Simulation summary

[hybrid DFT (HSE06)] W3GeSi5, thin (110)-oriented layer, approximately 9 Å thick: electronic density of states near the Fermi level (within about 0.2 eV) = 0.344 states/eV per atom
[DFT (LDA)] IrRhZnGa (#216): electronic density of states near the Fermi level (within about 0.2 eV) = 0.251 states/eV per atom, ⟨vF⟩ = 8.926 10⁵ m/s
[MS0] Ta2WMo2 (#42) (remark: doubtful: it includes the strain energy of another functional's geometry): enthalpy of formation = -0.09 eV/atom
[AM05] Tl2ZrF6 (P-3m1), (10-10) surface, 10.5 Å film: valence band maximum below the vacuum level = 7.27 eV